Sr4AsPCl2 (P2/m) | r2SCAN+rVV10 | Bader volume averaged over Sr sites 20.5 Å³ | Bader volume averaged over As sites 44.2 Å³ | Bader volume averaged over P sites 42.2 Å³ | Bader volume averaged over Cl sites 36.0 Å³
Ti6IrIn (No. 200) | DFT-r2SCAN | Bader volume averaged over Ti sites 13.0 Å³ | Bader volume averaged over Ir sites 29.4 Å³ | Bader volume averaged over In sites 26.2 Å³
Cm2CF2 (No. 164) | DFT-r2SCAN | average QTAIM atomic volume of Cm 18.6 Å³ | Bader volume averaged over C sites 18.5 Å³ | Bader volume averaged over F sites 12.9 Å³
Ta2Cr3Mn (R-3m) | DFT-r2SCAN | Bader volume averaged over Ta sites 15.4 Å³ | Bader volume averaged over Cr sites 12.7 Å³ | Bader volume averaged over Mn sites 13.1 Å³
CrRhAl2 (No. 225) | DFT-r2SCAN | Bader volume averaged over Cr sites 13.6 Å³ | Bader volume averaged over Rh sites 27.0 Å³ | Bader volume averaged over Al sites 7.1 Å³
La6Sn2ON (Fm-3m) | r2SCAN+rVV10 | Bader volume averaged over La sites 24.5 Å³ | Bader volume averaged over Sn sites 42.9 Å³ | Bader volume averaged over O sites 12.6 Å³ | Bader volume averaged over N sites 14.0 Å³
Sr2PdAl3 (No. 166) | DFT-r2SCAN | Bader volume averaged over Sr sites 18.9 Å³ | Bader volume averaged over Pd sites 28.4 Å³ | Bader volume averaged over Al sites 22.6 Å³
C14H18BrF2NO3 (No. 4) | r2SCAN+rVV10 | Bader volume averaged over C sites 8.8 Å³ | Bader volume averaged over H sites 6.6 Å³ | Bader volume averaged over O sites 14.9 Å³ | Bader volume averaged over N sites 13.3 Å³ | Bader volume averaged over Br sites 38.3 Å³ | Bader volume averaged over F sites 15.8 Å³
MoNi3Pt12 (No. 123) | DFT-r2SCAN | Bader volume averaged over Mo sites 11.9 Å³ | Bader volume averaged over Ni sites 10.0 Å³ | Bader volume averaged over Pt sites 15.9 Å³
NiPt2Te4 (C2/m) | DFT-r2SCAN | Bader volume averaged over Ni sites 12.4 Å³ | Bader volume averaged over Pt sites 20.8 Å³ | Bader volume averaged over Te sites 25.9 Å³
KLiCu2Se2 (No. 164) | DFT-r2SCAN | Bader volume averaged over K sites 20.8 Å³ | Bader volume averaged over Li sites 3.7 Å³ | Bader volume averaged over Cu sites 16.7 Å³ | Bader volume averaged over Se sites 30.5 Å³
sodium thallide (No. 63) | DFT-r2SCAN | Bader volume averaged over Na sites 11.8 Å³ | Bader volume averaged over Tl sites 47.1 Å³
LiRu3O8 (No. 14) | DFT-r2SCAN | Bader volume averaged over Li sites 3.0 Å³ | Bader volume averaged over Ru sites 9.9 Å³ | Bader volume averaged over O sites 11.7 Å³
YIrO4 (P21/c) | DFT-r2SCAN | Bader volume averaged over Y sites 12.3 Å³ | Bader volume averaged over Ir sites 11.5 Å³ | Bader volume averaged over O sites 12.2 Å³
Ca2Ru2Zn (No. 71) | DFT-r2SCAN | Bader volume averaged over Ca sites 14.4 Å³ | Bader volume averaged over Ru sites 27.2 Å³ | Bader volume averaged over Zn sites 19.8 Å³
CeIrSi3 (No. 107) | DFT-r2SCAN | Bader volume averaged over Ce sites 19.3 Å³ | Bader volume averaged over Ir sites 25.0 Å³ | Bader volume averaged over Si sites 14.6 Å³
CaMg2SnCl8 (No. 10) | r2SCAN+rVV10 | Bader volume averaged over Ca sites 13.0 Å³ | Bader volume averaged over Mg sites 5.7 Å³ | Bader volume averaged over Sn sites 21.5 Å³ | Bader volume averaged over Cl sites 31.5 Å³
Sr2IrPd3Sb4 (P-4m2) | DFT-r2SCAN | Bader volume averaged over Sr sites 19.3 Å³ | Bader volume averaged over Ir sites 25.5 Å³ | Bader volume averaged over Pd sites 22.4 Å³ | Bader volume averaged over Sb sites 25.2 Å³
PuBr2 (No. 164) | r2SCAN+rVV10 | Bader volume averaged over Pu sites 23.2 Å³ | Bader volume averaged over Br sites 34.0 Å³
La2Rh2Ir3B4 (No. 69) | DFT-r2SCAN | Bader volume averaged over La sites 19.3 Å³ | Bader volume averaged over Rh sites 16.1 Å³ | Bader volume averaged over Ir sites 18.0 Å³ | Bader volume averaged over B sites 8.3 Å³
Li3PrP2 (No. 164) | DFT-r2SCAN | Bader volume averaged over Li sites 3.5 Å³ | Bader volume averaged over Pr sites 20.9 Å³ | Bader volume averaged over P sites 36.5 Å³
CsTcH2Br8 (No. 2) | r2SCAN+rVV10 | Bader volume averaged over Cs sites 36.9 Å³ | Bader volume averaged over Tc sites 13.7 Å³ | Bader volume averaged over H sites 4.3 Å³ | Bader volume averaged over Br sites 34.6 Å³
La2Pt3AgZn4 (P-4m2) | DFT-r2SCAN | Bader volume averaged over La sites 21.7 Å³ | Bader volume averaged over Pt sites 25.3 Å³ | Bader volume averaged over Ag sites 19.5 Å³ | Bader volume averaged over Zn sites 14.2 Å³
ZrCu6Si2 (No. 123) | DFT-r2SCAN | Bader volume averaged over Zr sites 14.1 Å³ | Bader volume averaged over Cu sites 12.1 Å³ | Bader volume averaged over Si sites 15.3 Å³
Li3IrH6 (No. 62) | DFT-r2SCAN | Bader volume averaged over Li sites 3.6 Å³ | Bader volume averaged over Ir sites 21.5 Å³ | Bader volume averaged over H sites 8.8 Å³
PbTiO3 (P2/c) | DFT-r2SCAN | Bader volume averaged over Pb sites 25.1 Å³ | Bader volume averaged over Ti sites 8.4 Å³ | Bader volume averaged over O sites 17.2 Å³
LiPdIn2 (Fm-3m) | DFT-r2SCAN | Bader volume averaged over Li sites 3.5 Å³ | Bader volume averaged over Pd sites 22.2 Å³ | Bader volume averaged over In sites 22.3 Å³
beta-cobalt monoaluminide | DFT-r2SCAN | Bader volume averaged over Co sites 17.8 Å³ | Bader volume averaged over Al sites 4.9 Å³
Y3AuS (No. 62) | r2SCAN+rVV10 | Bader volume averaged over Y sites 19.1 Å³ | Bader volume averaged over Au sites 40.0 Å³ | Bader volume averaged over S sites 26.9 Å³
UFe5Sn (No. 62) | DFT-r2SCAN | Bader volume averaged over U sites 20.7 Å³ | Bader volume averaged over Fe sites 13.3 Å³ | Bader volume averaged over Sn sites 20.5 Å³
K2HgHCl5 (No. 36) | r2SCAN+rVV10 | Bader volume averaged over K sites 20.3 Å³ | Bader volume averaged over Hg sites 21.3 Å³ | Bader volume averaged over H sites 2.8 Å³ | Bader volume averaged over Cl sites 32.0 Å³
V5WAl2 (No. 55) | DFT-r2SCAN | Bader volume averaged over V sites 12.7 Å³ | Bader volume averaged over W sites 22.1 Å³ | Bader volume averaged over Al sites 13.2 Å³